With r2SCAN with a full core hole, we obtain for an O atom (neighbours Ga at 1.97 Å (which has 4 O), Zn at 2.03 Å (5 O), In at 2.09 Å (5 O), In at 2.33 Å (4 O); 2.39 Å from the defect) at an O vacancy (charge 0; the missing O was bonded to 1 In, 2 Ga and 1 Zn; nearest metals In at 1.6 Å, Zn at 2.0 Å, Ga at 2.3 Å, Ga at 2.5 Å and Ga at 2.8 Å) in amorphous InGaZnO4 (1 eV broadening, energy scale calibrated to ZnO's measured peak) (remark: not checked against measurements; a learned potential made the glass) an O K-edge absorption cross section at the 1st of 3 peaks of 1.18 Mb, an oxygen K-edge photoabsorption cross section at peak 2 of 3 of 0.56 Mb and an O K-edge XAS peak height (absolute cross section, 3rd of 3 peaks) of 0.63 Mb.